Computed values

TlBiBr4 (Cmmm, #65) / PBE / electron effective mass: 0.39 m_e
Sr2HfPbO6 (Fm-3m, #225), P = 4.5 GPa / r2SCAN (remark: doubtful) / electron effective mass: 0.36 m_e
Na2WO4 (Fd-3m), -4.5% uniaxial strain along [111], other dimensions held / r2SCAN (remark: doubtful) / electron effective mass: 5.07 m_e
ScInN2 (R-3m, #166), under uniaxial strain of -1.5% in the [0001] direction / r2SCAN / electron effective mass: 0.75 m_e
ZnSnO2 (P4mm, #99) / LDA (remark: doubtful) / electron effective mass: 0.33 m_e
Ge2SbScTe5 (P3m1), +1% uniaxial strain along [1-100] / rev-vdW-DF2 (remark: doubtful) / electron effective mass: 0.17 m_e
Zn7Se2Te5 (R3m, #160) / revTPSS / electron effective mass: 0.10 m_e
BiSbSe3, sheet / PBE / electron effective mass: 0.12 m_e